Calculated properties

[rev-vdW-DF2] Al(MeCp)(CH3)2 adsorbed on Al-terminated D023-ZrAl3(110) (remark: some starts fell apart, so it may be short-lived): change in zero-point vibrational energy (ZPVE) upon adsorption = 0 eV, Bader charge on the adsorbate (net) = -1.16 e, work function change upon adsorption at one adsorbate per 1.47 nm² = -0.57 eV, wavenumber of the stiffest harmonic adsorbate mode = 3123 cm⁻¹